| formula | space group | functional | result |
|---|---|---|---|
| rhombohedral BaSr₂As | R3m | r²SCAN+rVV10 | plasma frequency 0.39 eV; square root of the mean-square Fermi velocity 2.61 ×10⁵ m/s; ρ_0λ product 883 ×10⁻¹⁶ Ω m²; min. plasma freq. 0.28 eV; largest principal plasma frequency 0.44 eV; ρ_0λ along the best axis 735 ×10⁻¹⁶ Ω m² |
| RbHg2InBr8 | P-1 | r²SCAN+rVV10 | formation energy per atom -0.92 eV atom⁻¹ |
| hexagonal HfNbNi₆ | P6̄m2 | DFT-r2SCAN | reflectivity (450 nm) 64 %; reflectivity (550 nm) 64 %; reflectivity (633 nm) 61 %; reflectivity (650 nm) 61 % |
| V6Cr2Al | C2/m | DFT-r2SCAN | volume 13.3 Å³/atom |